Q: What does DFT (PBEsol) give for MnPd3Ni4 (I4/mmm, no. 139)?
A: The volume is 12.3 A^3/atom.

Task: estimate the rVV10 result for C4H20B4Cl2N2O6 (P-1, no. 2) (under an applied pressure of 3 GPa).
Answer: volume 8.1 A^3/atom

Task: estimate the hybrid DFT (HSE06) result for Li2CaMgCl6 (R3, no. 146).
Answer: volume 21.8 A^3/atom

Q: What does DFT-LDA give for Zn2STe (I-42d, no. 122)?
A: The volume is 23.0 A^3/atom.

Q: What does MACE-MPA-0 (machine-learned potential) give for HfZrIr2Co2In2 (P-4m2, no. 115)?
A: The volume is 16.5 A^3/atom.

Q: What does MEAM (force field) give for NiPt (Amm2)?
A: The volume is 13.1 A^3/atom.

Q: What does DFT (PBEsol) give for Hg3ZnSe4 (Amm2, no. 38) (biaxial ε∥ = +1%, (100) plane)?
A: The volume is 27.4 A^3/atom.

Q: What does DFT (r2SCAN) give for Sn5Ge3Si2 (Imm2)?
A: The volume is 28.1 A^3/atom.

Q: What does PET-OMat-S (machine-learned potential) give for SrBa4Se4S (Immm)?
A: The volume is 35.5 A^3/atom.

Task: estimate the MS2 result for calcium thioaluminate (I422, no. 97).
Answer: volume 21.9 A^3/atom

Q: What does optB86b-vdW give for TaAgCu4 (F-43m, no. 216)?
A: The volume is 13.3 A^3/atom.

Q: What does DFT (PBEsol) give for Ga2B4As3Sb3 (P3m1, no. 156)?
A: The volume is 18.7 A^3/atom.

Task: estimate the DFT (PBEsol) result for PtCu5 (Cmmm, no. 65) (under an applied pressure of 5 GPa).
Answer: volume 11.7 A^3/atom

Task: estimate the TPSS result for CsPO2 (P3121, no. 152).
Answer: volume 25.4 A^3/atom

Q: What does DFT (PBEsol) give for RbOsF6 (R-3m, no. 166)?
A: The volume is 16.6 A^3/atom.

Q: What does r2SCAN+D3(BJ) give for HfPtS4 (C2/m)?
A: The volume is 20.7 A^3/atom.